First-principles data

thermal ALD of CoSi2 on Si-terminated CoSi2(111) from Co(iPr-amd)2, then Si2Cl6, then H2, doses: 10 Pa for 2 s then 100 Pa for 10 s then 100 Pa for 10 s, with 5 s purges, iPr-amd: N,N'-diisopropylacetamidinate
functional: a mean-field microkinetic model on optB88-vdW//rev-vdW-DF2 (worse than guessing on published processes)
remark: this model missed its lab check; growth from the precursor alone may be false; the precursor already loosens a ligand as it lands; the model has no sink for the precursor's carbon, so any that stays limits growth; saturation is unsure, as dense layers rebuild the surface; no growth of CoSi2, with solid C favoured; that may be false, as this functional puts deposition too far uphill; not yet steady
net Co growth per cycle (100 °C): 0.0082 atoms/nm²
net Si growth per cycle (100 °C): 0.00 atoms/nm²

Al-doped polar orthorhombic (Pca2_1) HfO2 with Al on 6.25% of cation sites, compensating vacancies on 1.56% and uncompensated vacancies on 1.56% of the O sites, stress-free, Hf30Al2O62 SQS supercell, one configuration
functional: r²SCAN+rVV10
remark: not checked against measurements
lattice constant a: 5.212 Å
lattice constant b: 4.992 Å
lattice constant c: 5.020 Å